PBEsol predicts that a (11-20) film of TiS (about 11 Å thick, with Te for the outermost S) has a D(E) averaged from about 0.2 eV below to about 0.2 eV above EF of 0.747 states/eV per atom, a spin polarization near the Fermi level of 8.57 % and a highest spin magnetic moment among all atomic sites of 0.601 Bohr magnetons. PET-OMAD-S+D3(BJ) (machine-learned potential) gives ordered In0.6Al0.4As [Imm2] a speed of sound (shear waves, polycrystal) of 2.323 km s⁻¹ and an elastic-constant Debye temperature TD of 264.0 K.